Computed values

With rev-vdW-DF2, we obtain for ReWS3Te (No. 156) a density of states within about 0.2 eV of the Fermi level of 0.434 states/eV per atom.
With DFT (r2SCAN), we obtain for CuInO2 (R3m) (on the lattice of CuGaO2) a density of states within about 0.2 eV of the Fermi level of 0.368 states/eV per atom and a mean Fermi velocity of 1.970 10⁵ m/s.
Calculations on rock-salt LaSe (No. 225) with DFT (PBEsol) yield a density of states within about 0.2 eV of the Fermi level of 0.589 states/eV per atom and a mean Fermi velocity of 6.953 10⁵ m/s.
With DFT (PBEsol), we obtain for Ta2Nb2CN3 (No. 156) (+0.5% biaxial strain parallel to (0001)) a density of states within about 0.2 eV of the Fermi level of 0.264 states/eV per atom.
Calculations on CaPt5 (No. 191) with DFT (PBEsol) yield a density of states within about 0.2 eV of the Fermi level of 0.583 states/eV per atom.
With DFT (r2SCAN), we obtain for AlB2-type HoB2 (remark: doubtful) a density of states within about 0.2 eV of the Fermi level of 0.310 states/eV per atom and a spin polarisation near the Fermi level of -6.74 %.
With LDA (VWN), we obtain for TiTaGe2 (No. 166) a density of states within about 0.2 eV of the Fermi level of 0.630 states/eV per atom and a mean Fermi velocity of 3.916 10⁵ m/s.
With DFT (LDA), we obtain for Cu2CoNi (No. 225) (at p = 6 GPa) a density of states within about 0.2 eV of the Fermi level of 1.328 states/eV per atom, a spin polarisation near the Fermi level of -82.97 % and a largest spin moment on one atom of 1.295 μB.
Calculations on CsPtGe3 (No. 107) with DFT (PBEsol) (remark: doubtful) yield a density of states within about 0.2 eV of the Fermi level of 0.423 states/eV per atom.
With DFT (PBEsol), we obtain for AuIn4 (No. 68) (-2% biaxial strain parallel to (010)) a density of states within about 0.2 eV of the Fermi level of 0.391 states/eV per atom and a mean in-plane stress, positive in tension of -1.023 GPa.
With DFT (PBE), we obtain for GeBiGaTe4 (No. 119) (in the unit cell of GeBiSbTe4) (remark: doubtful) a density of states within about 0.2 eV of the Fermi level of 0.436 states/eV per atom.
Calculations on TiTaB2 (No. 166) (in the unit cell of TiTaC2) with DFT (r2SCAN) yield a density of states within about 0.2 eV of the Fermi level of 0.294 states/eV per atom and a mean Fermi velocity of 8.011 10⁵ m/s.
Calculations on In4AlN3Sb2 (No. 160) with DFT (PBE) (remark: doubtful) yield a density of states within about 0.2 eV of the Fermi level of 0.234 states/eV per atom.
With DFT (r2SCAN), we obtain for Co2PtNi (No. 47) a density of states within about 0.2 eV of the Fermi level of 0.787 states/eV per atom, a mean Fermi velocity of 3.554 10⁵ m/s, a spin polarisation near the Fermi level of -63.92 % and a largest spin moment on one atom of 2.026 μB.
Calculations on FeNi5 (P-3m1) (at 4 GPa) with DFT (PBEsol) yield a density of states within about 0.2 eV of the Fermi level of 1.361 states/eV per atom, a spin polarisation near the Fermi level of -74.36 % and a largest spin moment on one atom of 2.541 μB.
With DFT (r2SCAN), we obtain for Mn6SnGeC2 (No. 123) (remark: doubtful: the average over energy may be far from the value at the Fermi level itself, and can even change the other way) a density of states within about 0.2 eV of the Fermi level of 0.788 states/eV per atom and a spin polarisation near the Fermi level of -38.28 %.